Simulation summary

r2SCAN, quasi-harmonic to first order run on KLiZnO2 [C2/m] finished: mean linear thermal expansion at 300 K by r2SCAN = 18.9 10⁻⁶/K, mean Grüneisen parameter at 300 K by r2SCAN = 1.36, thermal pressure coefficient at 300 K by r2SCAN = 3.59 MPa/K
r²SCAN run on Pr2Dy3Si4 [P2_1/c] finished: bulk modulus = 77 GPa
r2SCAN+rVV10 run on Y5AgTe4 [I4/m] finished: bulk modulus = 64 GPa
HSE06 with independent particles, at 589 nm run on ZnAl4As4Se [R3m], wavelength: 589 finished: refractive index at 589 nm, if that lies below the direct gap, on HSE06's bands = 2.93, birefringence at 589 nm, if that lies below the direct gap, on HSE06's bands = 0.020
r2SCAN+rVV10 run on PbAl2Te4 [P4/nbm], (110)-oriented surface finished: surface energy = 0.3 J/m2
TASK run on AgCuCdSiTe4 [I-4] finished: calculated band gap = 1.1 eV
r2SCANh run on Cu2HgSiSeS3 [Cm] finished: volume = 20 Å³/atom
r²SCAN run on SrRhCd2 [Cmcm] finished: formation energy = -0.4 eV/atom
r2SCAN+rVV10 run on SrZn [Pnma] finished: volume = 31 Å³/atom
Boltzmann equation in r2SCAN run on BaCaMgP2 [Cmc21], temperature: 300 finished: mean lattice thermal conductivity in r2SCAN at 300 K = 2.44 W/(m K), lattice thermal conductivity in its worst direction at 300 K by the Boltzmann equation in r2SCAN = 1.66 W/(m K), ratio of the best direction's lattice thermal conductivity to the worst's at 300 K by the Boltzmann equation in r2SCAN = 1.92, mean width of the phonons, as a share of their frequency, at 300 K by the Boltzmann equation in r2SCAN = 1.78 %, share of the lattice thermal conductivity that is tunnelling between modes at 300 K by the Boltzmann equation in r2SCAN = 5.64 %
r2SCAN, Reuss's bound at 300 K run on Cr4SiS8 [F-43m] finished: Reuss bulk modulus at 300 K by r2SCAN = 63.3 GPa
r²SCAN run on beta-NaGaO2 finished: lattice thermal conductivity along a at 300 K by the Boltzmann equation in r2SCAN = 7.97 W/(m K), lattice thermal conductivity along b at 300 K by the Boltzmann equation in r2SCAN = 10.52 W/(m K), lattice thermal conductivity along c at 300 K by the Boltzmann equation in r2SCAN = 9.71 W/(m K), free path beyond which half of the heat is carried at 300 K by the Boltzmann equation in r2SCAN = 51.8 nm, mean lattice thermal conductivity with one isotope of each element at 300 K by the Boltzmann equation in r2SCAN = 9.45 W/(m K), share of the heat-carrying phonons' scattering that is by four-phonon collisions at 300 K by the Boltzmann equation in r2SCAN = 8.0 %
r²SCAN run on CaCoIO6 [P312] finished: formation energy = -1.4 eV/atom
r²SCAN run on Li4YAs2 [R-3m], (10-11) surface finished: surface energy = 0.7 J/m2
r²SCAN run on RbC6 [P6_3/mmc] finished: net magnetic moment = 0.0 μB/atom
DD-RSH-CAM with spin-orbit coupling run on CuZn2AlTe4 [I-42m] finished: calculated band gap = 2.4 eV
r2SCAN+rVV10 run on Ag2BeGeSe4 [I-4] finished: volume = 23 Å³/atom
r2SCAN+rVV10 run on ZnZrCl6 [P-31c] finished: bulk modulus = 17 GPa
r²SCAN run on Hf2CN [R-3m] finished: width of the hyperbolic range of photon energy = 0.00 eV, chroma C* = 33, lightness L* = 64, redness a* = 19, yellowness b* = 27, least plasma energy over polarisations = 6.67 eV
r²SCAN run on Sn3O4 [P4_2/mbc] (remark: with spin-orbit coupling) finished: energy above competing phases = 42 meV/atom
r²SCAN run on TlV3O8 [P2_1/m] finished: density = 4.92 g/cm³, energy above competing phases = -5 meV/atom, cohesive energy = 5.57 eV/atom
HSE06 with spin-orbit coupling where it matters, at 300 K run on CdIn3AsTe4 [P1] finished: density-of-states mass of the electrons in HSE06 = 0.10 mₑ
r²SCAN run on Y6In3O2 [I4/mmm], (001) surface finished: surface energy = 0.7 J/m2
r²SCAN run on ordered In1.5Ga0.5O3 [Ia-3] (remark: without LO-TO splitting) finished: highest zone-center phonon frequency = 641 cm-1
LDA run on InSb2Te [P4/mmm] finished: shear modulus = 22 GPa, Young's modulus = 58 GPa
r²SCAN run on Zr2NbC2 [C2/m] finished: formation energy = -0.8 eV/atom
r2SCAN+U+rVV10 run on TlTiSbO6 [P312] finished: formation energy = -2.0 eV/atom
r²SCAN run on In2HfO5 [Pnma], (101)-oriented surface finished: surface energy = 1.0 J/m2
r²SCAN run on Ba3Mn2O8 [R-3m] finished: density = 5.34 g/cm³, energy above competing phases = -62 meV/atom, cohesive energy = 5.28 eV/atom; vs experiment: density = 5.25 g/cm³
r²SCAN run on U2OsC2 [I4/mmm] finished: volume = 15 Å³/atom
r²SCAN run on kyawthuite (BiSbO4) [C2/c] finished: lattice thermal conductivity in its best direction at 300 K by the Boltzmann equation in r2SCAN = 10.64 W/(m K)
r²SCAN run on SrZnPF [P4/nmm] finished: lattice thermal conductivity along a at 300 K by the Boltzmann equation in r2SCAN = 6.76 W/(m K), lattice thermal conductivity along b at 300 K by the Boltzmann equation in r2SCAN = 6.76 W/(m K), lattice thermal conductivity along c at 300 K by the Boltzmann equation in r2SCAN = 4.47 W/(m K), free path beyond which half of the heat is carried at 300 K by the Boltzmann equation in r2SCAN = 31.4 nm, mean lattice thermal conductivity with one isotope of each element at 300 K by the Boltzmann equation in r2SCAN = 6.08 W/(m K), share of the heat-carrying phonons' scattering that is by four-phonon collisions at 300 K by the Boltzmann equation in r2SCAN = 7.0 %